First-principles data

According to r²SCAN, the (211) surface of Sc3MgCu4 in Im-3m has an E$_{surf}$ of 1.47 J/m^2. According to r²SCAN, the Mg$_{4}$W$_{13}$Ru$_{12}$ (100) surface in I$\bar{4}$3m has an E$_{surf}$ of 2.50 J/m^2. According to r²SCAN, the (001) surface of Mo2GaB2 in I-4m2 has an E$_{surf}$ of 1.38 J/m^2. At the r²SCAN level, the (010) surface plane of Ca$_{8}$Ga$_{12}$O$_{25}$(O$_{2}$) in Amm2 (remark: perhaps lowered by a distortion) shows an E$_{surf}$ of 1.21 J/m^2. According to r²SCAN, the (210) surface of double perovskite Ba2YBiO6 in Fm-3m has an E$_{surf}$ of 1.24 J/m^2. At the r2SCAN+rVV10 level, the EuBi$_{6}$Ge$_{5}$Te$_{15}$ (10$\bar{1}$0) surface in P31m shows an E$_{surf}$ of 0.49 J/m^2. At the r²SCAN level, the LaPd$_{5}$ (0001) surface in P6/mmm shows an E$_{surf}$ of 1.52 J/m^2. At the r²SCAN level, the CuBeAlSiPN$_{5}$ (101) surface in C222$_{1}$ shows an E$_{surf}$ of 2.26 J/m^2.